thermal ALD of tungsten films on W(110) from WOCl4, with CO as the second reactant, doses: 10 Pa for 2 s then 100 Pa for 10 s, with 5 s purges | a mean-field microkinetic model on optB88-vdW//rev-vdW-DF2 (worse than guessing on published processes) (remark: this model missed its lab check; no growth of W, with solid WCl3 favoured; that may be false, as this functional puts deposition too far uphill) | net W growth per cycle (200 °C) 0.00 atoms/nm² | net W growth per cycle (400 °C) 0.00 atoms/nm²